Simulation summary

surface-hydroxylated m-ZrO2(-111) (4.5 OH_br/nm²), surface Zr atom (bonded to 6 O, and to Cl of the adsorbate; 1.5 Å below the adsorbate-free surface's top heavy atom; one of 2 alike) beside intact adsorbed TiCl4, coverage 0.75 per nm²; HSE06 ΔSCF on r2SCAN+rVV10 geometries (remark: its lab check passed, but had no case like this; its calibration, in a metal, may not carry over; a bond of the surface opens; less sure for a transition metal in a compound); binding energy E_b of the zirconium 3d5/2 level with respect to the vacuum level of the surface without adsorbates (calibrated to one measured line): 186.28 eV